crystal & symmetry & theory & electron effective mass [m₀] \\
\hline
Tl2HfCl4I2 & C2/m & PBEsol & 1.43 \\